DFT results

the (131) ZrSi2-type HfSi2 surface was studied in r2SCAN, where its E_surf equals 1.60 J m-2.
Ac2O7Si2 in P2_1/c, #14 was studied in HSE06, where its calculated Eg^dir equals 6.53 eV and its calculated band gap including spin-orbit coupling equals 6.36 eV.
CaO3Te in P6_3mc, #186 was studied in r2SCAN, where its G equals 23 GPa and its elastic modulus equals 61 GPa.
Within r2SCAN, the (10-10) Al12Ca6Hf6La6O48SbSc surface in R-3, #148 is found to have an E_surf of 1.62 J m-2.